Calculated properties

Crystal, System, Functional, Remark, ¹⁷O quadrupole coupling constant (C_Q) [MHz]
amorphous In-Ga-Zn oxide (In:Ga:Zn = 10:1:1), "O atom (bonded to 4 In; 3.00 Å from the defect) at an O vacancy holding one H (charge +1; as H on metal; the missing O was bonded to 3 In; nearest metals In at 1.9 Å, In at 2.2 Å, In at 2.8 Å, In at 3.3 Å and In at 3.6 Å)", HSE06 on r2SCAN geometries, such values missed their lab check; a learned potential made the glass, 2.00